First-principles data

AuBiKRb in P21/m / DFT (LDA) / me* 0.31 m_e
Ca2SnTe3 in Immm / DFT-r2SCAN / me* 0.13 m_e
Be3Cd3SeTe5 in P3m1 / vdW-DF2 / me* 0.10 m_e
Al2BrClTe2 in Cm / TASK (remark: doubtful) / me* 0.38 m_e